Simulation summary

r2SCAN run on Zn4Ni15Hf (P4/mmm, no. 123) finished: volume = 11.3 Å³ per atom
r2SCAN run on Np2H2SeS (P-3m1, no. 164) finished: volume = 17.3 Å³ per atom